Simulation summary

crystal	space group	system	method	average volume per atom [A^3/atom]
trigonal Cd5ZnSSe5	P3m1	-	HSE06	27.5
Rh2Pt7	P-31m	-	SevenNet-0 (machine-learned potential)	15.4
triclinic Co4Pd5PtNi2	P1	P1 chemical order, 25% hetero-pairs	PET-OMat-S (machine-learned potential)	13.3
orthorhombic ordered Ga0.75Al0.25P0.25Sb0.75	Pmm2	-	r²SCAN+SOC	26.6
Ta3NbO10	Cm	-	PET-OMat-S+D3(BJ) (machine-learned potential)	14.1
tetragonal Y4HfN5	I4/m	-	PET-MAD-S 1.6 (machine-learned potential)	14.0
hexagonal RbLiWO4	P63	-	r²SCAN	18.1
tetragonal AuSnBi	I4mm	-	rev-vdW-DF2	25.2